BrH2Y [No. 164], calculated at 600 K; r²SCAN+rVV10; percentage ratio of third-order to harmonic forces under classical thermal sampling 26; percentage contribution of four-phonon processes to the scattering of heat-carrying phonons 10; 100 × κ_C/(κ_P + κ_C) 6